Computed values

Q: What does rVV10 give for C7H6N4O [P-1] (remark: doubtful: the cell isn't fully relaxed)?
A: The hole mass (harmonic mean over directions) is 4.315 m_e.

Task: estimate the r2SCAN+D3(BJ) result for C14H6Mn2O6 [P-1] (remark: doubtful).
Answer: electron effective mass 6.39 m_e